DFT results

* Sr2Au4AgZn3 [C222], Ni incorporated on the Zn sublattice (5-fold site), 1-in-9 replacement: r2SCAN DOS within ~0.4 eV of E_F 0.397 states/eV per atom
* KLiHgF6 (11-20) surface [P312], 5.4 Å slab: vdW-DF-cx surface energy γ 0.36 J/m²
* Ru2PtCuAl2 (010) surface [Cmmm], 12.6 Å slab: PBEsol DOS within ~0.2 eV of E_F 0.908 states/eV per atom
* Tl2GeS3 [P-1], Nb incorporated on the Ge sublattice, 1-in-6 replacement: HSE06 calculated largest eigenvalue gap in the neighborhood of the Fermi level 1.449 eV, calculated gap between the highest occupied and lowest unoccupied levels 1.449 eV, total magnetic moment per cell 1 μ_B, largest single-site spin moment (m_max) 0.531 μ_B [measured: undoped Tl2GeS3 (P-1): band gap = 2.3 eV]
* ordered Sn0.375Ge0.0625Si0.5625 [Cm]: PBEsol length of lattice vector a 7.163 Å, cell length b 4.136 Å, c 27.30 Å
* Li2MgGeS4 [I-4], Sb incorporated on the Ge sublattice, 1-in-5 replacement: PBEsol total magnetic moment per cell 1 μ_B, largest single-site spin moment (m_max) 0.139 μ_B
* Hf3PtSe8 [C2/m]: N12 calculated minimum direct energy gap 0.491 eV
* ZrFeSb [P63mc]: HSE06 (remark: doubtful: it includes the strain energy of another functional's geometry) heat of formation -0.43 eV atom⁻¹
* RbScTe2 (11-20) surface [P63/mmc], 4.3 Å slab: PBEsol VBM depth below vacuum 4.89 eV
* CaLa5Au6 (100) surface [Immm], 7.9 Å slab: MS1 WF 2.76 eV
* Bi2Te3 [Pnma], sheet, 1 layer: LDA (remark: doubtful: it includes the strain energy of another functional's geometry) heat of formation -0.07 eV atom⁻¹
* Nb4Ru5Zn (110) surface [P4/mmm], 6.7 Å slab: HSE06 calculated E_gap 0.00 eV
* Ca2Pt3AuGe4 [P-4m2]: r2SCAN DOS within ~0.4 eV of E_F 0.395 states/eV per atom
* YRuSi [P4/nmm]: HISS calculated E_gap 0.00 eV
* Mg2PdBi [P4/mmm], (110) surface, 9.3 Å film: MS-PBEl WF 3.96 eV
* Pd2Au5Ag2 (001) surface [C2/m], 8.1 Å slab: HSE06 (remark: doubtful) DOS within ~0.2 eV of E_F 0.191 states/eV per atom